Simulation summary

Formula	Case	Theory	Remark	Result
clean tungsten (110) surface	ordered monolayer of the thiol C6H6S (R-SH → RS* + ½ H2, R = phenyl), 3.54 molecules per nm², 1 per cell	optB88-vdW on rev-vdW-DF2 geometries	not checked against measurements	per-molecule reaction energy ΔE_r (from the uncoated surface and gaseous reactant, ΔE_r < 0 favorable) -2.82 eV
clean copper (111) surface	ordered monolayer of the thiol C4H10S (R-SH → RS* + ½ H2, R = butyl), 3.64 molecules per nm², 1 per cell	rev-vdW-DF2	not checked against measurements; without the metal adatoms that real thiolates bind	per-molecule reaction energy ΔE_r (from the uncoated surface and gaseous reactant, ΔE_r < 0 favorable) -1.39 eV; ΔE_rxn per unit area (vs uncoated surface + gas, negative if exothermic) -5.1 eV/nm²
bare m-WO3(001) surface	ordered monolayer of the amine C12H27N (R-NH2 → RNH2*, R = dodecyl), 1.84 molecules per nm², 1 per cell	BEEF-vdW on rev-vdW-DF2 geometries	not checked against measurements	per-molecule reaction energy ΔE_r (from the uncoated surface and gaseous reactant, ΔE_r < 0 favorable) -1.81 eV
bare m-HfO2(-111) surface	ordered monolayer of the phosphonic acid C10H6F17O3P (R-PO(OH)2 → RPO3H* + H*, R = 1H,1H,2H,2H-perfluorodecyl, H* on a surface anion), 2.29 molecules per nm², 1 per cell	r2SCAN+rVV10 on rev-vdW-DF2 geometries	not checked against measurements; protons moved, so the layer isn't quite the equation's product	per-molecule reaction energy ΔE_r (from the uncoated surface and gaseous reactant, ΔE_r < 0 favorable) -4.83 eV
α-cristobalite SiO2(101) with 4.9 single silanols per nm²	ordered monolayer of the silanetriol C12H25F3O3Si (O-H* + R-Si(OH)3 → O-Si(OH)2R* + H2O, R = 12,12,12-trifluorododecyl), 4.9 molecules per nm², 2 per cell	BEEF-vdW on rev-vdW-DF2 geometries	not checked against measurements; the silanes aren't cross-linked	per-molecule reaction energy ΔE_r (from the uncoated surface and gaseous reactant, ΔE_r < 0 favorable) -1.18 eV
α-Al2O3(0001) (hydroxylated, 15.3 μ-OH/nm²)	ordered monolayer of the aminosilane C16H21NSi (O-H* + R-SiMe2(NMe2) → O-SiMe2R* + HNMe2, R = biphenyl-4-yl), 2.04 molecules per nm², 2 per cell	optB88-vdW on rev-vdW-DF2 geometries	not checked against measurements	per-molecule reaction energy ΔE_r (from the uncoated surface and gaseous reactant, ΔE_r < 0 favorable) -1.25 eV
clean molybdenum (110) surface	ordered monolayer of the phosphonic acid C4H11O3P (R-PO(OH)2 → RPO3* + H2, R = butyl), 4.77 molecules per nm², 1 per cell	optB88-vdW on rev-vdW-DF2 geometries	not checked against measurements	per-molecule reaction energy ΔE_r (from the uncoated surface and gaseous reactant, ΔE_r < 0 favorable) -3.69 eV
bare rutile SnO2(110)	ordered monolayer of the thiol C8H18S (R-SH → RS* + H*, R = octyl, H* on a surface anion), 2.33 molecules per nm², 1 per cell	r2SCAN+rVV10 on rev-vdW-DF2 geometries	not checked against measurements; sensitive to the slab's thickness	per-molecule reaction energy ΔE_r (from the uncoated surface and gaseous reactant, ΔE_r < 0 favorable) -2.81 eV
bare Co(0001)	ordered monolayer of the sulfonic acid C8H18O3S (R-SO3H → RSO3* + ½ H2, R = octyl), 3.17 molecules per nm², 1 per cell	rev-vdW-DF2	not checked against measurements	per-molecule reaction energy ΔE_r (from the uncoated surface and gaseous reactant, ΔE_r < 0 favorable) -1.83 eV; ΔE_rxn per unit area (vs uncoated surface + gas, negative if exothermic) -5.8 eV/nm²; work function of the unfunctionalized surface 5.23 eV
clean gold (111) surface	ordered monolayer of the alkyne C10H18 (R-C≡CH → RCC* + ½ H2, R = octyl), 5.49 molecules per nm², 2 per cell	optB88-vdW on rev-vdW-DF2 geometries	not checked against measurements; without the herringbone reconstruction	per-molecule reaction energy ΔE_r (from the uncoated surface and gaseous reactant, ΔE_r < 0 favorable) -0.60 eV
bare Ta(110)	ordered monolayer of the thiol C8H18S (R-SH → RS* + ½ H2, R = octyl), 4.35 molecules per nm², 1 per cell	optB88-vdW on rev-vdW-DF2 geometries	not checked against measurements	per-molecule reaction energy ΔE_r (from the uncoated surface and gaseous reactant, ΔE_r < 0 favorable) -3.53 eV
bare monoclinic ZrO2(-111)	ordered monolayer of the amine C12H27N (R-NH2 → RNH2*, R = dodecyl), 2.25 molecules per nm², 1 per cell	BEEF-vdW on rev-vdW-DF2 geometries	not checked against measurements	per-molecule reaction energy ΔE_r (from the uncoated surface and gaseous reactant, ΔE_r < 0 favorable) -1.67 eV